Task: estimate the hybrid DFT (HSE06) result for a Ga vacancy near the interface of Al2O3 on GaN(0001) (4.2 Å into the GaN from interface 2, the N face, (000-1), of GaN against Al2O3, at a site bonded to 4 N) (remark: one site in one model; a metastable level; the defect moves or rebonds away from this site; includes a wider rearrangement of the stack; not converged with the cell's size; this method missed its lab check).
Answer: transition level above valence band of GaN (+3/+2) 1.28 eV, transition level below conduction band of GaN (+3/+2) 1.93 eV, transition level above valence band of amorphous Al2O3 (+3/+2) 2.76 eV and transition level below conduction band of amorphous Al2O3 (+3/+2) 2.68 eV